Co₂Fe₃ in #12, +2.4% biaxial strain in (001), no Poisson relaxation
functional: DFT-r2SCAN
density of states within about 0.2 eV of the Fermi energy: 0.440 states/eV per atom
spin polarization P close to the Fermi level: -37.42 %
highest spin magnetic moment among all atomic sites: 2.906 μ_B
strain-induced change in total energy: 18.69 meV/atom
mean in-plane stress (negative in compression): 10.25 GPa

W2P in I4/mcm, on the lattice of W2B
functional: DFT-r2SCAN
density of states within about 0.2 eV of the Fermi energy: 0.504 states/eV per atom

HfTaSi₂C₄ in #156
functional: WC
density of states within about 0.2 eV of the Fermi energy: 0.262 states/eV per atom

LaMnFePb2 in I-4m2
functional: optB86b-vdW
remark: not the ground state
density of states within about 0.2 eV of the Fermi energy: 1.048 states/eV per atom
spin polarization P close to the Fermi level: -44.66 %
highest spin magnetic moment among all atomic sites: 3.551 μ_B

4H hexagonal silver, +2.4% [112̄0] uniaxial strain
functional: HISS
density of states within about 0.2 eV of the Fermi energy: 0.230 states/eV per atom
average band velocity magnitude at E_F: 15.35 10⁵ m/s
strain-induced change in total energy: 2.002 meV/atom
uniaxial stress (tension positive): 1.231 GPa

CaMg2La in Fm-3m
functional: DFT-PBEsol
density of states within about 0.2 eV of the Fermi energy: 0.967 states/eV per atom
average band velocity magnitude at E_F: 3.375 10⁵ m/s
polycrystalline shear modulus in the Voigt-Reuss-Hill approximation: 19.69 GPa
Young's modulus E in the Hill approximation: 49.05 GPa
C11: 45.24 GPa
C12: 25.58 GPa

VPd in #51
functional: rev-vdW-DF2
density of states within about 0.2 eV of the Fermi energy: 1.255 states/eV per atom
average band velocity magnitude at E_F: 2.719 10⁵ m/s

Al₄AsSbBi₂ in #10
functional: r²SCAN+SOC
remark: doubtful
density of states within about 0.2 eV of the Fermi energy: 0.422 states/eV per atom